{"formula": "Pd3Te2", "sg": "Cmcm", "xc": "r²SCAN", "formation energy [eV/atom]": -0.34}